Task: estimate the isotropic Eliashberg theory in r2SCAN result for Ti3SiC2 MAX phase.
Answer: isotropic Eliashberg T_c (r2SCAN) 0.4 K

Task: estimate the isotropic Eliashberg theory in r2SCAN result for NiBe3Al2 [P63/mmc].
Answer: isotropic Eliashberg T_c (r2SCAN) 0.0 K

Q: What does isotropic Eliashberg theory in r2SCAN give for Sc3SiB5 [R32]?
A: The isotropic Eliashberg T_c (r2SCAN) is 0.0 K.

Task: estimate the isotropic Eliashberg theory in r2SCAN result for NaSc3S4 [R-3m].
Answer: isotropic Eliashberg T_c (r2SCAN) 3.0 K